Calculated properties

1. surface dissociation step CoCl2* + * → CoCl* + Cl* on Co/Si-terminated CoSi(100): RPBE//rev-vdW-DF2 energy barrier for the surface reaction from the adsorbed initial state 0.50 eV, transition-state energy relative to the gas-phase reactant -2.11 eV
2. the gas-phase dissociative ionization e⁻ + AlH2I → AlHI⁺ + H + 2 e⁻: ωB97M-V//ωB97X-D3(BJ) (remark: not checked against measurements) reaction threshold energy from thermochemistry at 0 K 10.58 eV
3. amorphous In-Ga-Zn oxide (In:Ga:Zn = 5:1:6), O atom (bonded to 1 In, 1 Ga and 1 Zn; 2.92 Å from the defect) at an O vacancy holding one H (charge +1; as H on metal; the missing O was bonded to 2 In and 2 Zn; nearest metals Zn at 2.2 Å, In at 2.2 Å, Zn at 2.6 Å, Zn at 2.6 Å and In at 2.7 Å): LAK on r²SCAN geometries (remark: such values missed their lab check; a learned potential made the glass) C_Q(¹⁷O) 4.81 MHz
4. amorphous HfF4, ligand transfer F* + Hhfac → hfac* + HF, which hands hfac to a top Hf atom (originally bonded to 6 F), 1.39 nm² surface cell: RPBE//r²SCAN+rVV10 (remark: r2SCAN+rVV10 missed its lab check on barriers; a lower path may exist; one site of one small amorphous model; the product has a lower form; the saddle may be that of another motion) overall energy barrier, desorption included (largest energy rise from any state to any later state) 1.52 eV